Calculated properties

OFR2 gives CaSn2Se3 [C2/m, no. 12] a calculated lowest direct bandgap of 0.774 eV.